optB86b-vdW run on ZrTiZn [P4/mmm] finished: formation energy = -0.2 eV/atom
DFT-HSE06 run on hexagonal Ca3PdAl3Ge2 [#189] (remark: doubtful: it includes the strain energy of another functional's geometry) finished: formation energy = -0.7 eV/atom
SevenNet-l3i5 (machine-learned potential) run on Cd2OTe [I-42d] finished: formation energy = -0.7 eV/atom
SevenNet-l3i5 (machine-learned potential) run on pyrochlore lutetium hafnate [#227] finished: formation energy = -3.6 eV/atom